Computed values

| formula | symmetry | functional | remark | energy of mixing from YAg4In and YAu4In in the F-43m structure [meV/atom] |
|---|---|---|---|---|
| YAgAu3In | R3m, rhombohedral | DFT (LDA) | doubtful: the cell and its end members may not have kept one structure | -25.36 |